We ran PET-OMat-S (machine-learned potential) on MoPdCoNiGe2 (P4mm) (1 + 1 superlattice) and found that its bulk modulus B_0 is 176 GPa.

When Mo2Ta2Nb3 (#166) is calculated with HSE, the formation enthalpy is -0.1 eV per atom.

We ran MACE-MPA-0 (machine-learned potential) on Hf2ZrSe (#63) and found that its formation enthalpy is -0.6 eV per atom.

We ran AM05 on ordered MgAgAs0.5P0.5 (#129) ((4,4) superlattice) (remark: doubtful: it includes the strain energy of another functional's geometry) and found that its formation enthalpy is -0.3 eV per atom.

We ran r²SCAN on Ta2Mo3W3 (Pmmm) (1 + 1 superlattice) and found that its average distance d_avg from Mo to the 8 nearest atoms is 2.761 Å.

We ran rev-vdW-DF2 on ordered GePoTe0.5S0.5 (#6) ((1,1) superlattice) and found that its formation enthalpy is 0.0 eV per atom.

When TiPtIn (P63/mmc) is calculated with PBEsol+DMFT, the highest long-lived on-site d-electron moment in the paramagnetic (PM) phase is 0.314 Bohr magnetons, the largest equal-time local magnetic moment of any d shell is 1.662 Bohr magnetons and the mass enhancement m*/m is 1.259.

We ran r²SCAN on chromium diarsenide (#194) and found that its a is 3.363 Å, its lattice constant c is 10.53 Å, its mass density is 6.502 g/cm3, its ⟨d_NN⟩ is 2.403 Å and its average distance d_avg from Cr to the 6 nearest atoms is 2.403 Å.